According to PBEsol + Landauer transport, interstitial N at the (211) twin boundary in θ-CuAl2 (2.71 at/nm² of solute) (remark: the same calculation in r2SCAN missed its lab check on pure metals' clean boundaries; may include another fault beside the boundary; may not be converged) has a specific resistance added to the clean boundary's of 0.112 fΩ m², a specific resistance of 0.979 fΩ m², a mean electron reflection probability of 49.2 % and a Landauer conductance per area of 0.5020 ×10¹⁵ S/m². At the PBEsol + Landauer transport level, Rh-site Al at a CsCl-type RhAl asymmetrical GB (Σ75, (3 -4 0)/(2 -11 10), 52.2°) (lowest-energy of the configurations sampled, 1.5 antisite atoms nm⁻²) (remark: the same calculation in r2SCAN missed its lab check on pure metals' clean boundaries; includes any change in the boundary's own structure; a lower structure may exist) shows a specific resistance added to the clean boundary's of -1.25 fΩ m². At the PBEsol + Landauer transport level, interstitial C at the asymmetric 22° grain boundary (10 -9 -1 7)/(5 -11 6 7) in hcp Ru (site ranked 85 of 101 from the most stable by a learned potential, 0.84 solute atoms per nm²) (remark: the same calculation in r2SCAN missed its lab check on pure metals' clean boundaries) shows a specific resistance added to the clean boundary's of 0.046 fΩ m², a specific resistance of 0.714 fΩ m², a mean electron reflection probability (incident from the (10 -9 -1 7) grain) of 52.4 %, a mean electron reflection probability (incident from the (5 -11 6 7) grain) of 53.6 % and a Landauer conductance per area of 0.7427 ×10¹⁵ S/m². At the r²SCAN + Landauer transport level, Cl substituting for Si at the (101) twin boundary in MnP-type NiSi (1.98 solute atoms per nm²) (remark: this method missed its lab check on pure metals' clean boundaries; a lower structure may exist; the solute changed the boundary's structure; may not be converged) shows a specific resistance added to the clean boundary's of 0.76 fΩ m², a specific resistance of 2.43 fΩ m², a mean electron reflection probability of 60.3 % and a Landauer conductance per area of 0.2480 ×10¹⁵ S/m². At the PBEsol + Landauer transport level, Cu substituting for Ni at the Σ3 (112)[1-10] symmetric tilt grain boundary in CsCl-type NiAl (2.49 solute atoms per nm²) (remark: the same calculation in r2SCAN missed its lab check on pure metals' clean boundaries; may not be converged) shows a specific resistance added to the clean boundary's of 0.010 fΩ m², a specific resistance of 0.291 fΩ m², a mean electron reflection probability of 23.4 % and a Landauer conductance per area of 0.8043 ×10¹⁵ S/m². According to LAK + Landauer transport, P in fcc Rh (at the Σ5 (001) twist GB) (interstitial solute, N/A = 2.77 nm⁻²) (remark: the same calculation in r2SCAN missed its lab check on pure metals' clean boundaries; the solute changed the boundary's structure; the functionals differ widely on the added resistance; may not be converged) has a specific resistance added to the clean boundary's of 0.065 fΩ m², a specific resistance of 0.440 fΩ m², a mean electron reflection probability of 51.4 % and a Landauer conductance per area of 1.167 ×10¹⁵ S/m². According to LAK + Landauer transport, Si substituting for Sc at the Σ5 (210)[001] symmetric tilt grain boundary in L12 Al$_{3}$Sc (2.68 at/nm² of solute) (remark: the same calculation in r2SCAN missed its lab check on pure metals' clean boundaries; may not be converged) has a specific resistance added to the clean boundary's of 0.42 fΩ m², a specific resistance of 1.98 fΩ m², a mean electron reflection probability of 53.3 % and a Landauer conductance per area of 0.2683 ×10¹⁵ S/m². At the LAK + Landauer transport level, ruthenium on the Si sublattice at the Σ11 (113)[1-10] symmetric tilt grain boundary in fluorite CoSi$_{2}$ (1.07 at/nm² of solute) (remark: the same calculation in r2SCAN missed its lab check on pure metals' clean boundaries; may not be converged) shows a specific resistance added to the clean boundary's of -0.010 fΩ m², a specific resistance of 2.05 fΩ m², a mean electron reflection probability of 61.9 % and a Landauer conductance per area of 0.3022 ×10¹⁵ S/m². At the r²SCAN + Landauer transport level, O solute at the Σ5(001) twist GB in bcc Mo (interstitial solute, N/A = 2.01 nm⁻²) (remark: this method missed its lab check on pure metals' clean boundaries; may not be converged) shows a specific resistance added to the clean boundary's of 0.3 fΩ m², a specific resistance of 1.41 fΩ m², a mean electron reflection probability of 63.6 % and a Landauer conductance per area of 0.4503 ×10¹⁵ S/m². At the r²SCAN + Landauer transport level, Ag on Si sites of the (011) twin boundary in the C54 polymorph of TiSi$_{2}$ (solute loading 3.53 atoms nm⁻², a the shortest axis, c the longest) (remark: this method missed its lab check on pure metals' clean boundaries; may not be converged) shows a specific resistance added to the clean boundary's of 1.04 fΩ m², a specific resistance of 1.87 fΩ m², a mean electron reflection probability of 53.3 % and a Landauer conductance per area of 0.2853 ×10¹⁵ S/m². According to r²SCAN + Landauer transport, P substituting for Mo at the (112)[1-10] symmetric tilt grain boundary in C11b MoSi2 (1.22 solute atoms per nm²) (remark: this method missed its lab check on pure metals' clean boundaries; may not be converged; sensitive to the cell, as the crystal has few channels) has a specific resistance added to the clean boundary's of 8.4 fΩ m², a specific resistance of 23.3 fΩ m², a mean electron reflection probability of 75.1 % and a Landauer conductance per area of 0.03229 ×10¹⁵ S/m². According to LAK + Landauer transport, S at the Σ3 (112)[1-10] symmetric tilt grain boundary in fcc Cu (substituting for Cu, 6.39 solute atoms per nm²) (remark: the same calculation in r2SCAN missed its lab check on pure metals' clean boundaries; may not be converged) has a specific resistance added to the clean boundary's of 0.583 fΩ m², a specific resistance of 0.692 fΩ m², a mean electron reflection probability of 43.8 % and a Landauer conductance per area of 0.6323 ×10¹⁵ S/m². According to PBEsol + Landauer transport, Mn occupying Ru sites at a symmetric tilt boundary in CsCl-type RuAl (Σ = 5, boundary plane (310), tilt axis [001]) (1.18 at/nm² of solute) (remark: the same calculation in r2SCAN missed its lab check on pure metals' clean boundaries; what a magnetic solute adds depends strongly on the functional; may not be converged) has a specific resistance added to the clean boundary's of -0.13 fΩ m², a specific resistance of 2.11 fΩ m², a mean electron reflection probability of 73.5 % and a Landauer conductance per area of 0.3478 ×10¹⁵ S/m². According to PBEsol + Landauer transport, N solute at the Σ9 (221)[1-10] STGB in fcc Ir (interstitial solute, N/A = 1.13 nm⁻²) (remark: the same calculation in r2SCAN missed its lab check on pure metals' clean boundaries; may not be converged) has a specific resistance added to the clean boundary's of 0.036 fΩ m², a specific resistance of 0.646 fΩ m², a mean electron reflection probability of 56.1 % and a Landauer conductance per area of 0.8681 ×10¹⁵ S/m².